DFT results

| Formula | Space group | Theory | Result |
|---|---|---|---|
| monoclinic LiPb2Br4Cl | #12 | r²SCAN+rVV10 | computed energy gap 3.2 eV |
| monoclinic SnRuS | #14 | r2SCAN | DOS at EF with SOC 0.42 per eV per atom |
| monoclinic CsRbMnCl4 | #11 | r²SCAN+U+rVV10 | magnetic moment per atom 0.0 μB/atom |
| rhombohedral Y2Ag3Cd3 | #160 | r2SCAN | reflection dip wavelength λ_dip 520 nm; dip reflectivity R_dip 39 % |
| NiCrO4 | Cmcm | r²SCAN+U | rate of change of the band gap with pressure -23.2 meV/GPa; computed band gap volume deformation potential 1.83 eV; computed direct-gap volume deformation potential aV 1.88 eV; d ln μ/d ln V of the magnetic moment μ 0.04; modulus of hydrostatic compression 79.0 GPa |
| monoclinic Ta6W | #12 | r2SCAN | DOS at EF with SOC 1.07 per eV per atom; spin-orbit-corrected cohesive energy E_coh 7.56 eV/atom |
| monoclinic Rb2CaNpO4 | #10 | r²SCAN+U | ΔEf -2.8 eV/atom |
| trigonal SbPoBr | #156 | r²SCAN+rVV10 | DOS at EF with SOC 0.00 per eV per atom |